Simulation summary

PBEsol on r2SCAN geometries predicts that rhodium impurity atoms dissolved in Al in Fm$\bar{3}$m (remark: the same calculation in r2SCAN missed its lab check on differences between solutes) has a Q$_{vac}$ (equilibrium, from the most stable site) of 2.13 eV. r²SCAN gives iridium impurity atoms dissolved in Ti in P6$_3$/mmc (remark: this method missed its lab check on differences between solutes; this route is in doubt) a Q$_{vac}$ (equilibrium, from the most stable site) of 2.99 eV. optB86b-vdW on r2SCAN geometries predicts that dissolved Os in Nb in Im-3m (remark: the same calculation in r2SCAN missed its lab check on differences between solutes) has a Q$_{vac}$ (equilibrium, from the most stable site) of 4.57 eV. RPBE on r2SCAN geometries predicts that lithium impurity atoms dissolved in Zr in P6$_3$/mmc (remark: the same calculation in r2SCAN missed its lab check on differences between solutes) has a Q$_{vac}$ (equilibrium, from the most stable site) of 2.56 eV. r²SCAN gives dissolved K in Ta in Im-3m (remark: this method missed its lab check on differences between solutes; may not be converged with the cell's size; this route is in doubt) a Q$_{vac}$ (equilibrium, from the most stable site) of 2.93 eV. PBEsol on r2SCAN geometries predicts that beryllium impurity atoms dissolved in W in Pm$\bar{3}$n (remark: the same calculation in r2SCAN missed its lab check on differences between solutes) has a Q$_{vac}$ (equilibrium, from the most stable site) of 6.19 eV.